With PBEsol, we obtain for Y3PdIn2Al3 (space group P-62m, No. 189) an electronic density of states near the Fermi level (within about 0.2 eV) of 0.312 states/eV per atom, a G_Hill of 56.55 GPa, a Hill Young's modulus E_H of 139.0 GPa, a C11 of 144.1 GPa, a C12 of 51.36 GPa and a C13 of 58.05 GPa.

With TM, we obtain for a neutral In vacancy defect (next to 8 Hf and 4 In) in Hf5In3 (space group Cmmm, No. 65) (32-site supercell) an electronic density of states near the Fermi level (within about 0.4 eV) of 0.845 states/eV per atom.

Calculations on IrCoGa2 (space group P4/mmm) with PET-OMat-S (machine-learned potential) yield an enthalpy of formation of -0.3 eV per atom.

Calculations on the Cd2HgSeTe2 (010) surface (space group Cm, No. 8) (9.0 Å thick) with PBEsol yield a specific surface energy of 0.2 J/m^2.

Calculations on Ti substituting for Ta in TaWGe (space group P31m) (1 in 9) with PBEsol yield a substitutional energy of -0.5 eV.

With PET-OMAD-S (machine-learned potential), we obtain for Cu3AuAg2In4Sn2 (space group Fmm2, No. 42) an enthalpy of formation of 0.0 eV per atom.

Calculations on TaCu (space group P4/nmm, No. 129) with WC yield a calculated bandgap of 0.0 eV.

With HSE06, we obtain for the InAl3P4 (010) surface (space group Cm, No. 8) (5.9 Å thick) a specific surface energy of 0.9 J/m^2.

Calculations on an Al atom occupying a Ga lattice site in Mg5Ga2 (space group C2/c, No. 15) (sublattice concentration 1/8) with r2SCAN yield a substitutional energy of 0.6 eV.

With PBEsol, we obtain for Sn substituting for C in Si4CGe3 (space group Pmm2) (1 in 4) a calculated occupied-unoccupied gap of 0.000 eV.

With r2SCAN, we obtain for a neutral Fe vacancy defect (site 1 of 3) in Mn2Fe3Ga3 (space group Pmmm, No. 47) (32-site supercell) an electronic density of states near the Fermi level (within about 0.4 eV) of 0.556 states/eV per atom, a spin polarization near the Fermi level of -30.33 %, a M_tot per cell of 51.7 μ_B and a maximum spin magnetic moment on a single atom of 3.271 μ_B.

Calculations on a Ru atom occupying a Mo lattice site in A15 Mo3Al (space group Pm-3n, No. 223) (sublattice concentration 1/24) with PET-OMAD-S (machine-learned potential) yield a substitutional energy of 0.1 eV.

With MACE-MPA-0 (machine-learned potential), we obtain for a Te atom occupying an O lattice site (2-fold site) in pyrochlore In2Ge2O7 (sublattice concentration 1/28) a substitutional energy of 6.8 eV.

With PET-MAD-S 1.6 (machine-learned potential), we obtain for neutral antisite Nb on the vanadium sublattice in Nb3WVC5 (space group R3m, No. 160) (pure-element reservoirs, 40-atom supercell) a defect formation enthalpy ΔH_f of -0.4 eV.

Calculations on a (010)-cut slab of YPt2In (~9 Å thick, indexed on the ordered crystal's axes) with r2SCAN yield a work function of 4.2 eV.

Calculations on the RhPt3 (11-20) surface (space group R-3m, No. 166) (12.4 Å thick) with HSE06 yield a work function of 5.2 eV.